DFT results

1. VTa8 in #139: GGA-PBEsol density of states within about 0.2 eV of the Fermi level 1.401 states/eV per atom, shear modulus (Hill average) 65.69 GPa, Young's modulus (Hill average) 178.1 GPa, elastic constant C11 286.3 GPa, elastic constant C12 163.9 GPa, elastic constant C13 165.0 GPa
2. Pt2In in #225, external pressure of 15 GPa: HSE density of states within about 0.2 eV of the Fermi level 0.173 states/eV per atom, mean Fermi velocity 14.29 10⁵ m/s, enthalpy relative to the P63/mmc structure 457.5 meV/atom
3. MgNi2Al in #194: mBEEF density of states within about 0.2 eV of the Fermi level 0.518 states/eV per atom, energy relative to the P4/mmm structure 126.6 meV/atom
4. WTi2S2Te4 in #156, with the lattice vectors of WMo2S2Te4: r²SCAN density of states within about 0.2 eV of the Fermi level 0.642 states/eV per atom
5. Mg3La3IrPd2 in #189: BLYP density of states within about 0.2 eV of the Fermi level 0.714 states/eV per atom
6. rock salt YSb, with the lattice vectors of USb: r²SCAN density of states within about 0.2 eV of the Fermi level 0.100 states/eV per atom
7. Pt3Au in #65: DFT-LDA density of states within about 0.2 eV of the Fermi level 1.145 states/eV per atom, mean Fermi velocity 4.010 10⁵ m/s
8. Sb2GaP2As in #71, external pressure of 10 GPa: r²SCAN density of states within about 0.2 eV of the Fermi level 0.364 states/eV per atom
9. ScGe2 in #63, +1.12% shear deformation between [100] and [001]: HISS density of states within about 0.2 eV of the Fermi level 0.303 states/eV per atom, energy relative to the unstrained cell 0.614 meV/atom, shear stress 0.979 GPa
10. TiTe3Se in Ama2: HSE density of states within about 0.2 eV of the Fermi level 0.125 states/eV per atom, shear modulus (Hill average) 25.95 GPa, Young's modulus (Hill average) 62.76 GPa, Poisson's ratio (Hill average) 0.209, longitudinal speed of sound in a polycrystal 3.397 km/s, transverse speed of sound in a polycrystal 2.060 km/s
11. RuCrAs2 in Pmc21: HSE density of states within about 0.2 eV of the Fermi level 0.273 states/eV per atom, spin polarisation near the Fermi level -43.77 %, largest spin moment on one atom 3.054 μB
12. La3In4Ge2 in C2/m, +3% biaxial strain in the (001) plane: r²SCAN density of states within about 0.2 eV of the Fermi level 0.387 states/eV per atom, energy relative to the unstrained cell 22.12 meV/atom, mean in-plane stress, positive in tension 3.873 GPa
13. HfNiSi2 in Pmn21, on the lattice of NiPtSi2: HISS+SOC density of states within about 0.2 eV of the Fermi level 0.192 states/eV per atom
14. BaAg2ZnPb in #44: HISS density of states within about 0.2 eV of the Fermi level 0.308 states/eV per atom
15. Au4Zn2Al in #139, biaxial ε∥ = +0.8%, (001) plane: AM05 (remark: doubtful: it relaxed to a cell whose proportions differ from the given one's by over 8%) density of states within about 0.2 eV of the Fermi level 0.293 states/eV per atom, energy relative to the unstrained cell 0.679 meV/atom, mean in-plane stress, positive in tension 0.752 GPa
16. Sc3C2 in #166: SCAN+rVV10 density of states within about 0.2 eV of the Fermi level 0.278 states/eV per atom